DFT results

Crystal & Space group & Case & Theory & Result \\
\hline
Cu2HgGeS2Te2 & Fmm2 & +1.6% biaxial strain in the (010) plane, other dimensions held & GGA-PBEsol & average DOS within approximately ±0.2 eV of the Fermi level 0.144 states/eV per atom; strain energy Es 5.140 meV atom⁻¹; average in-plane stress (tensile positive) 2.086 GPa \\
orthorhombic intermetallic Ba₂CdBi₂ & Cmc2₁, No. 36 & - & HSE & calculated electronic band gap 0.5 eV \\
tetragonal sodium beryllium phosphide (NaBeP) & P4/nmm, No. 129 & - & HSE & calculated electronic band gap 2.2 eV \\
rhombohedral potassium gold phosphide (K₅AuP₂) & R3̄m, No. 166 & - & HSE & calculated electronic band gap 1.7 eV \\